Computed values

Compound & System & Functional & Mean bond length from Nb to the ligand's carboxyl O [Å] & Mean bond length from Nb to oxo [Å] & Mean bond length from Nb to hydroxide [Å] & Mean bond length from Nb to water [Å] & Number of hydrogen bonds donated to the outer waters & Number of hydrogen bonds accepted from the outer waters \\
\hline
aqueous [NbO(C2H3O2)(C2H4O2)(OH)2(H2O)] & octahedral, singlet, ligand bound by 2 carboxyl O, protonated at carboxyl O; ligand, in any protonation state: acetate & B3LYP-D4/C-PCM with 12 explicit outer waters & 2.237 & 1.738 & 1.933 & 2.209 & 3 & 4 \\